DFT results

MgAl2Te4 in I-4 | r²SCAN+rVV10 | square root of the per-axis mean-square displacement (MSD) of Mg at 0 K 0.063 Å | square root of the per-axis mean-square displacement (MSD) of Al at 0 K 0.055 Å | square root of the per-axis mean-square displacement (MSD) of Te at 0 K 0.042 Å
α-AgCuPO4 | r2SCAN | square root of the per-axis mean-square displacement (MSD) of Ag at 0 K 0.047 Å | square root of the per-axis mean-square displacement (MSD) of Cu at 0 K 0.046 Å | square root of the per-axis mean-square displacement (MSD) of P at 0 K 0.041 Å | square root of the per-axis mean-square displacement (MSD) of O at 0 K 0.061 Å
MnAs2O4 in P4_2/mbc | r²SCAN+U | square root of the per-axis mean-square displacement (MSD) of Mn at 0 K 0.045 Å | square root of the per-axis mean-square displacement (MSD) of As at 0 K 0.042 Å | square root of the per-axis mean-square displacement (MSD) of O at 0 K 0.063 Å
CsAgNpS3 in Cmcm | r²SCAN+rVV10 | square root of the per-axis mean-square displacement (MSD) of Cs at 0 K 0.047 Å | square root of the per-axis mean-square displacement (MSD) of Ag at 0 K 0.045 Å | square root of the per-axis mean-square displacement (MSD) of Np at 0 K 0.030 Å | square root of the per-axis mean-square displacement (MSD) of S at 0 K 0.052 Å
monoclinic strontium cobalt tungstate | r²SCAN+U | square root of the per-axis mean-square displacement (MSD) of Sr at 0 K 0.042 Å | square root of the per-axis mean-square displacement (MSD) of Co at 0 K 0.039 Å | square root of the per-axis mean-square displacement (MSD) of W at 0 K 0.026 Å | square root of the per-axis mean-square displacement (MSD) of O at 0 K 0.059 Å
YVO3 in P63cm | r²SCAN+U | square root of the per-axis mean-square displacement (MSD) of Y at 0 K 0.034 Å | square root of the per-axis mean-square displacement (MSD) of V at 0 K 0.040 Å | square root of the per-axis mean-square displacement (MSD) of O at 0 K 0.054 Å
AgMn2InSe4 in I-42m | r²SCAN+rVV10 | square root of the per-axis mean-square displacement (MSD) of Ag at 0 K 0.056 Å | square root of the per-axis mean-square displacement (MSD) of Mn at 0 K 0.053 Å | square root of the per-axis mean-square displacement (MSD) of In at 0 K 0.044 Å | square root of the per-axis mean-square displacement (MSD) of Se at 0 K 0.047 Å
Sr4SnO6 in R-3c | r2SCAN | square root of the per-axis mean-square displacement (MSD) of Sr at 0 K 0.040 Å | square root of the per-axis mean-square displacement (MSD) of Sn at 0 K 0.030 Å | square root of the per-axis mean-square displacement (MSD) of O at 0 K 0.059 Å
Cs2B6H6 in Fm-3m | r2SCAN | square root of the per-axis mean-square displacement (MSD) of Cs at 0 K 0.052 Å | square root of the per-axis mean-square displacement (MSD) of B at 0 K 0.075 Å | square root of the per-axis mean-square displacement (MSD) of H at 0 K 0.154 Å
Sc4As3S in Cmmm | r2SCAN | square root of the per-axis mean-square displacement (MSD) of Sc at 0 K 0.046 Å | square root of the per-axis mean-square displacement (MSD) of As at 0 K 0.038 Å | square root of the per-axis mean-square displacement (MSD) of S at 0 K 0.049 Å
Cs2SeBr4Cl2 in I4/mmm | r²SCAN+rVV10 | square root of the per-axis mean-square displacement (MSD) of Cs at 0 K 0.051 Å | square root of the per-axis mean-square displacement (MSD) of Se at 0 K 0.044 Å | square root of the per-axis mean-square displacement (MSD) of Br at 0 K 0.054 Å | square root of the per-axis mean-square displacement (MSD) of Cl at 0 K 0.066 Å
Ba4InNbO8 in Cmmm | r2SCAN | square root of the per-axis mean-square displacement (MSD) of Ba at 0 K 0.037 Å | square root of the per-axis mean-square displacement (MSD) of In at 0 K 0.031 Å | square root of the per-axis mean-square displacement (MSD) of Nb at 0 K 0.031 Å | square root of the per-axis mean-square displacement (MSD) of O at 0 K 0.064 Å
K3BaCu7S6 in C2/m | r2SCAN | square root of the per-axis mean-square displacement (MSD) of K at 0 K 0.062 Å | square root of the per-axis mean-square displacement (MSD) of Ba at 0 K 0.043 Å | square root of the per-axis mean-square displacement (MSD) of Cu at 0 K 0.052 Å | square root of the per-axis mean-square displacement (MSD) of S at 0 K 0.054 Å
wolframite-type magnesium tungstate in P2/c | r2SCAN | square root of the per-axis mean-square displacement (MSD) of Mg at 0 K 0.051 Å | square root of the per-axis mean-square displacement (MSD) of W at 0 K 0.027 Å | square root of the per-axis mean-square displacement (MSD) of O at 0 K 0.053 Å
calcite-type scandium borate | r2SCAN | square root of the per-axis mean-square displacement (MSD) of Sc at 0 K 0.041 Å | square root of the per-axis mean-square displacement (MSD) of B at 0 K 0.051 Å | square root of the per-axis mean-square displacement (MSD) of O at 0 K 0.054 Å
EuRu2As2 in I4/mmm | r2SCAN | square root of the per-axis mean-square displacement (MSD) of Eu at 0 K 0.038 Å | square root of the per-axis mean-square displacement (MSD) of Ru at 0 K 0.036 Å | square root of the per-axis mean-square displacement (MSD) of As at 0 K 0.038 Å
hexagonal iron germanide | r2SCAN | square root of the per-axis mean-square displacement (MSD) of Fe at 0 K 0.040 Å | square root of the per-axis mean-square displacement (MSD) of Ge at 0 K 0.041 Å
Zr5Sn3 in P63/mcm | r2SCAN | square root of the per-axis mean-square displacement (MSD) of Zr at 0 K 0.037 Å | square root of the per-axis mean-square displacement (MSD) of Sn at 0 K 0.034 Å
1T-platinum diselenide in P-3m1 | r²SCAN+rVV10 | square root of the per-axis mean-square displacement (MSD) of Pt at 0 K 0.029 Å | square root of the per-axis mean-square displacement (MSD) of Se at 0 K 0.039 Å
barytocalcite barium calcium carbonate | r2SCAN | square root of the per-axis mean-square displacement (MSD) of Ba at 0 K 0.039 Å | square root of the per-axis mean-square displacement (MSD) of Ca at 0 K 0.047 Å | square root of the per-axis mean-square displacement (MSD) of C at 0 K 0.054 Å | square root of the per-axis mean-square displacement (MSD) of O at 0 K 0.067 Å
brownmillerite Ca2Cr2O5 | r²SCAN+U | square root of the per-axis mean-square displacement (MSD) of Ca at 0 K 0.048 Å | square root of the per-axis mean-square displacement (MSD) of Cr at 0 K 0.038 Å | square root of the per-axis mean-square displacement (MSD) of O at 0 K 0.059 Å
Cu2Mg11O13 in C2/m | r2SCAN | square root of the per-axis mean-square displacement (MSD) of Cu at 0 K 0.039 Å | square root of the per-axis mean-square displacement (MSD) of Mg at 0 K 0.047 Å | square root of the per-axis mean-square displacement (MSD) of O at 0 K 0.052 Å
RbGaCr2O8 in C2/m | r2SCAN | square root of the per-axis mean-square displacement (MSD) of Rb at 0 K 0.055 Å | square root of the per-axis mean-square displacement (MSD) of Ga at 0 K 0.041 Å | square root of the per-axis mean-square displacement (MSD) of Cr at 0 K 0.041 Å | square root of the per-axis mean-square displacement (MSD) of O at 0 K 0.065 Å
γ-molybdenum monocarbide in P-6m2 | r2SCAN | square root of the per-axis mean-square displacement (MSD) of Mo at 0 K 0.026 Å | square root of the per-axis mean-square displacement (MSD) of C at 0 K 0.050 Å